First-principles data

ScNi3 [Pm-3m, No. 221], interstitial hydrogen atom (H(i)) by r²SCAN => binding energy of a single interstitial H atom 0.37 eV, ΔV_rel(H_i) 1.4 Å³, net cell magnetic moment change ΔM for one added H atom -0.80 Bohr magnetons
SrAlGe [P-6m2, No. 187] by GGA-PBE => formation energy from the elements -0.5 eV/atom
LaIrGe [P4/nmm, No. 129], spin-restricted by r2SCAN+rVV10 => atomic volume 22 A^3/atom
4H-SnS2 (10-10) surface by r2SCAN+rVV10 => surface energy 0.6 J m⁻²